DFT results

Calculations on one sulfur atom introduced into the amorphous Ta₃₆Si₁₄N₅₀ structure (one supercell, rate-limiting saddle of the lowest-barrier percolating path, Si at 2.03 Å and Ta at 2.34, 2.61 and 2.63 Å nearby, without ZPE) with PBEsol on rescaled r2SCAN geometries (remark: not checked against measurements; a cell of the glass isn't fully settled; the settled glass's own saddles weren't calculated, which makes the barrier unsure; a most stable site has a host atom moved to another place, and a lower one may have been missed; for H in metallic glasses such barriers are mostly above the measured ones; a learned potential made the glass) yield an activation energy of diffusion of 3.36 eV.
With LAK on r2SCAN geometries, we obtain for an H atom (of a hydroxyl; nearest O at 0.991 and 1.68 Å; its O has Ga at 2.02 Å (which has 5 O), Ga at 2.15 Å (5 O), In at 2.32 Å (6 O)) at interstitial H (charge +1; as a hydroxyl; nearest metals Ga at 2.5 Å, Ga at 2.6 Å, In at 2.8 Å, Ga at 2.8 Å and Ga at 2.8 Å) in amorphous In-Ga oxide (In:Ga = 1:5) (remark: such values missed their lab check, which had only other elements; a learned potential made the glass; includes a lasting rearrangement of the glass) a quadrupole coupling C_Q of ²H of 0.213 MHz and a field-gradient asymmetry η of 0.05.
With r²SCAN, we obtain for a (101̄1)-oriented molybdenum disilicide surface (P6₂22) (C40 structure, 17.0 Å slab, relaxed in the 1×1 cell, a cut that shares one atomic plane's atoms between the two sides, with Si outermost on both sides, for the outermost Si atom) (remark: r2SCAN probably overstates the clean faces' magnetism; treated as a metal, though r2SCAN gives it a small gap) an outward displacement from the bulk site of -0.11 Å, a lateral displacement from the bulk site of 0.56 Å, a Bader charge of -0.10 e and a shortest Si-Si distance of 2.38 Å.
Calculations on the band of the Ru-N stretch of NH bonded to N and Ru (one mode per cell) at the reacting site after the step O-Ru(EtCp)* + N2H4 → O-Ru(NHNH2)* + EtCpH (earlier: Ru(EtCp)(dmpd) binds at O-H and loses dmpd as Hdmpd; dmpd = 2,4-dimethylpentadienyl) on low-cristobalite SiO₂(101) (single-silanol coverage: 4.9 nm⁻²) (cell area 1.6 nm²) with r2SCAN+rVV10 (remark: such values missed their lab check in r2SCAN+rVV10; the product may have lower forms; less sure, as it couples to atoms that were held) yield a harmonic wavenumber of 523 cm-1 and a harmonic wavenumber with D in place of H of 504 cm-1.
With TASK, we obtain for an O vacancy near the interface of amorphous Al2O3 on β-Ga2O3(-201) (1.1 Å into the amorphous Al2O3 from interface 1, at a site bonded to 3 Al) (remark: one site in one model; shallow levels aren't counted; a lower structure may be missing) a stable charge with the Fermi level at the VBM of β-Ga2O3 of 2 e and a stable charge with the Fermi level at the CBM of β-Ga2O3 of 0.00 e.
Calculations on Ca on Y's site next to a vacancy of O in cubic Y2O3 (Ia-3) (charge -1, on the Y site with 6 O at 2.28 Å) with r²SCAN (remark: such values missed their lab check) yield an initial-state O 1s binding-energy shift from the perfect crystal (mean over 2 atoms 2.4 Å from the defect's centre) of -0.48 eV, an initial-state O 1s binding-energy shift from the perfect crystal (mean over 2 atoms 2.8 Å from the defect's centre) of -0.55 eV, an initial-state O 1s binding-energy shift from the perfect crystal (one atom 3.5 Å from the defect's centre, the lower in value of 2 sorts there) of -0.51 eV, an initial-state O 1s binding-energy shift from the perfect crystal (one atom 3.5 Å from the defect's centre, the higher in value of 2 sorts there) of -0.23 eV, an initial-state O 1s binding-energy shift from the perfect crystal (one atom 3.6 Å from the defect's centre) of -0.24 eV and an initial-state O 1s binding-energy shift from the perfect crystal (one atom 3.7 Å from the defect's centre) of -0.22 eV.
With ωB97M-V//ωB97X-D3(BJ), we obtain for the gas-phase dissociative ionization e⁻ + NbCl5(NHMe2) → NbCl5⁺ + HNMe2 + 2 e⁻ (remark: not checked against measurements) a thermochemical threshold energy at 0 K of 11.42 eV.
With TASK, we obtain for carbon substituting for oxygen together with added hydrogen near the amorphous SiO₂/amorphous InGaZnO₄ interface (z = 4.0 Å into amorphous InGaZnO₄, with z = 0 at interface 1) (remark: one site in one model; shallow levels aren't counted; the passivant doesn't stay bonded at the defect; includes a wider rearrangement of the stack; its depth differs with its charge) a stable charge with the Fermi level at the VBM of amorphous InGaZnO4 of 7 e and a stable charge with the Fermi level at the CBM of amorphous InGaZnO4 of 5 e.
With HSE06//r2SCAN+rVV10, we obtain for the removal of one surface atom as H2O(g) on hydroxylated β-Ga₂O₃(010) (5.8 terminal and 5.8 bridging OH/nm²) after adsorption of 2.9 HF/nm² (1.37 nm² surface cell) (remark: not checked against measurements; an upper bound; the starting surface has a lower form) a removal energy (at the easiest site found, with any ligands taken from the surface) of 0.68 eV.
Calculations on a surface O atom (bonded to H and Hf, and to Ti of the adsorbate; accepting an H bond from O; 0.1 Å above the adsorbate-free surface's top heavy atom) beside intact adsorbed Ti(OiPr)4 on hydroxylated monoclinic HfO₂ (1̄11) facet with 2.3 terminal OH and 2.3 μ-OH groups per nm² (areal coverage of 0.57 per square nanometer) with r2SCAN on r2SCAN+rVV10 geometries yield a Bader charge of O (ground state) of -1.28 e and a Bader charge of O (with the core hole, counting its charge) of -0.84 e.
Calculations on interstitial Pd in HfZrO4 (P21) (an ordered alloy) with HSE06 (remark: a further charge may be stable; a lower state may be missing; this method missed its lab check) yield a highest stable charge of 4 e and a lowest stable charge of -4 e.
With DD-r2SCAN, we obtain for N on Si's site next to interstitial Ni in diamond cubic Si (Fd-3m) (net spin 0 μB at charge +1 and 1 μB at charge 0, in a metastable form at charge 0) a mass-weighted displacement ΔQ between the charge states (+1/0) of 2.91 amu^½ Å and a largest displacement of an atom between the charge states (+1/0) of 0.29 Å.
Calculations on Zr_Pt defect in a free-standing 1T-PtSe₂ monolayer with HSE06 (remark: such values missed their lab check) yield a transition level above valence band (+1/0) of -0.12 eV, a transition level below conduction band (+1/0) of 2.10 eV, a transition level relative to the vacuum level (+1/0) of -6.25 eV, a transition level above valence band (0/-1) of 2.09 eV, a transition level below conduction band (0/-1) of -0.11 eV and a transition level relative to the vacuum level (0/-1) of -4.04 eV.
Calculations on the band of the symmetric Ru-C stretch of CH3 bonded to three Ru (one mode per cell) at the reacting site after the step InMe3 → InMe2* + Me* on Ru(0001) with no preadsorbed species (cell area 1.0 nm²) with r2SCAN+rVV10 (remark: the product may have lower forms) yield a mean length of the stretching bonds of 2.289 Å and a Cartesian force constant between the bond's two atoms (along the bond) of 2.1 eV/Å².
Calculations on an N atom (bonded to 2 C and Hf; accepting an H bond from O; one of 3 alike) of intact adsorbed Hf(NMe2)4 on MgO with a hydroxylated (111) face carrying bridging OH at an areal density of 13.1 nm⁻² (areal coverage of 1.09 per square nanometer) with r2SCAN+rVV10 yield a bond length N-C of 1.45 Å, a bond length N-Hf of 2.10 Å, a hydrogen-bond length from H to its acceptor (accepted from O) of 1.95 Å and a height above the adsorbate-free surface's top heavy atom of 2.7 Å.
Calculations on a CuInP₂S₆-type monolayer of AgScP₂S₆ (polarization up, relaxed from polar initial positions) with GGA-PBEsol (remark: not checked against measurements; it has no polar well) yield a lattice constant of 6.103 Å, a thickness between its outer atomic planes of 3.34 Å and an electrostatic potential step (vacuum above minus below) of 0.000 V.